DFT results

VASP (PBEsol, Makov-Payne) gives threefold F beside Sn in HfO2 at Δμ(O) = −2 eV a first-electron trap depth of 0.872 eV, a structural relaxation energy associated with the first electron of 1.07 eV, an optical trap depth E_opt for the first electron of 1.94 eV and an E_bind of 0.0368 eV.
Our DFT code (r²SCAN, Freysoldt) gives fourfold vacancy beside two Ti in ZrO2 at Δμ(O) = −2.45 eV a first-electron trap depth of 1.39 eV and a structural relaxation energy associated with the first electron of 0.970 eV.
hybrid DFT (HSE06) gives fourfold vacancy beside Ti and Mg in Y2O3 at Δμ(O) = −2 eV a first-electron trap depth of 2.21 eV, an effective electron correlation energy U of 0.495 eV and an E_bind of 2.01 eV.